[r2SCAN+SOC] Li2GdIO6 (R-3, No. 148): spin magnetisation = 0.69 T